PBEsol run on Ba3 N2 Ni1 O1 [P4/mmm, No. 123] (remark: doubtful: the moment doesn't fit the electron count, so bands are partly filled on this k-mesh) finished: density of states within about 0.4 eV of the Fermi energy = 0.325 states/eV per atom, spin polarization around the Fermi energy = 1.98 %, maximum local spin moment = 0.868 μ_B
PBEsol run on As2 Ga3 P1 [C222₁, No. 20] finished: volume = 21.8 Å³ per atom
r²SCAN+SOC run on Ag1 Sb1 Sn2 [R3̄m, No. 166], Pb at the Sn position (PbSn), sublattice concentration 1/14 finished: density of states within about 0.4 eV of the Fermi energy = 0.425 states/eV per atom
MS0 run on Ag1 O3 Te1 [P2₁/m, No. 11], Bi at the Te position (BiTe) (6-fold site), sublattice concentration 1/8 (remark: doubtful: it includes the strain energy of another functional's geometry) finished: ΔE_sub = 1.65 eV
rev-vdW-DF2 run on Br6 Cs2 Ta1 [Fm3̄m, No. 225], neutral Ta self-interstitial (Taᵢ), pure-element reservoirs, 36-atom supercell (remark: doubtful: it includes the strain energy of another functional's geometry) finished: defect formation enthalpy ΔHf = 3.05 eV
PBEsol run on (110) Au1 Bi1 Sn1 surface [F4̄3m, No. 216], thickness t = 4.8 Å finished: vacuum work function = 4.22 eV
PBEsol run on Cu1 Rh1 Ru4 Ti6 [I4/mmm, No. 139] finished: density of states within about 0.4 eV of the Fermi energy = 0.595 states/eV per atom, energy relative to the composition-weighted average of Ti₃Ru₂Cu and Ti₃Ru₂Rh in their P4/mmm forms = -3.288 meV per atom
optB88-vdW run on Mg2ZrPt9 [P4/mmm], Ni substituting for Pt (site 1 of 4), 1 in 18 (remark: doubtful: it includes the strain energy of another functional's geometry) finished: ΔE_sub = 0.56 eV